ScIn2AlO6 in C2/m by MACE-MPA-0 (machine-learned potential) -> volume 11.4 Å³ per atom
HfTiN2 in P-3m1 by SevenNet-0 (machine-learned potential) -> formation energy -1.71 eV per atom
Au3In in Pmmn, -1% uniaxial strain along [001] by r²SCAN -> lowest optical phonon at the zone centre (negative if imaginary) 43.20 cm⁻¹
Co2C in No. 58 by MS-B86bl -> formation energy 0.21 eV per atom [experimental value: formation enthalpy 16.7 kJ/mol, or 0.0577 eV/atom (298 K)]
CoFePt2 in No. 119 by TM (remark: not the ground state) -> volume 13.3 Å³ per atom
AuGaO2 in No. 166, 10 GPa by PBEsol -> volume 11.3 Å³ per atom
MgHfIrTl in F-43m, on the lattice of MgHfIrAl by r²SCAN -> mean distance to the nearest neighbour 2.766 Å, mean distance from the Tl site to its 8 nearest neighbours 2.766 Å
Sr2HgO2Cl2 in No. 12, -0.5% equibiaxial strain in (001) by r²SCAN (remark: doubtful: two programs disagree under PBEsol) -> lattice constant a 11.86 Å, shortest distance from Hg to its first shell of neighbours 1.985 Å, longest distance from Hg to its first shell of neighbours 1.985 Å